Calculated properties

reconstructed bare monoclinic HfO2(001) with O then replaced by 2 F at 11.4 per nm², recoil ejection of HfF4 from the surface, kick along the outward surface normal applied to HfF4 as a unit, bridging ligands included, 2 Hf-O, 1 Hf-F and 4 F-Hf surface bonds, Hf 1.22 Å beneath the topmost atom, 1.06 nm² supercell, T = 0 K by PBEsol on r²SCAN geometries (remark: not checked against measurements) => frozen-fragment dissociation energy for loss of neutral HfF4 12.50 eV
AlN(10-10) terminated by one NH2 per surface Al atom and one H per surface N atom, recoil ejection of NH2 from the surface, NH2 launched as a whole along the outward normal, its N having 1 bond to surface Al and lying 0.77 Å below the outermost atom, 0.93 nm² surface cell, T = 0 K by HSE06 on r²SCAN geometries (remark: not checked against measurements) => frozen-fragment dissociation energy for loss of neutral NH2 4.65 eV
(111)-oriented Si slab with each top Si atom singly terminated by H, recoil ejection of H from the surface, velocity given to the outermost H atom at 25° from the outward normal, random unshadowed azimuth, 1 H-Si bond to the surface, 1.15 nm² cell, T = 0 K by PBEsol on r²SCAN geometries (remark: the same calculation in r2SCAN missed its lab check on differences between elements' cohesive energies) => energy to remove a neutral H atom to infinity without relaxation 3.51 eV
surface obtained by adding 3.5 Cl atoms per nm² to bare W(110), recoil ejection of WCl from the surface, kick along the outward normal to the group WCl as a whole with ligands that it shared with its neighbours, which has 10 W-W and 2 Cl-W bonds to the surface and whose W lies 1.91 Å below the highest atom, 0.85 nm² cell at 0 K by PBEsol on r²SCAN geometries (remark: the same calculation in r2SCAN missed its lab check on differences between elements' cohesive energies) => frozen-fragment dissociation energy for loss of neutral WCl 12.17 eV
clean (100) surface of Si0.5Ge0.5 with a p(2×2) arrangement of buckled dimers, recoil ejection of Ge from the surface, surface-normal outward recoil, Ge with 3 Ge-Ge / 1 Ge-Si bonds to the surface, 1.50 Å below the topmost atom, lateral cell 1.22 nm², 0 K by RPBE on r²SCAN geometries (remark: not checked against measurements) => energy to remove a neutral Ge atom to infinity without relaxation 5.71 eV
one-layer MoS2 with 1.4 S atoms per nm² replaced by F, recoil ejection of MoF from the surface, kick along the outward normal to the entire MoF group with the ligands it shares with neighbours, 5 Mo–S and 2 F–Mo surface bonds, Mo 1.58 Å beneath the top atom, cell area 1.40 nm², 0 K by RPBE on r²SCAN geometries (remark: not checked against measurements) => frozen-fragment dissociation energy for loss of neutral MoF 10.63 eV
initially clean asymmetric-dimer Ge(100)-p(2×2) with HBr added to a coverage of 3.1 × 10¹⁴ cm⁻², recoil ejection of Br from the surface, outermost Br atom with 1 Br-Ge bond to the surface, recoil along the outward surface normal, 1.28 nm² cell, 0 K by r²SCAN+rVV10 on r²SCAN geometries (remark: the same calculation in r2SCAN missed its lab check on differences between elements' cohesive energies) => energy to remove a neutral Br atom to infinity without relaxation 3.40 eV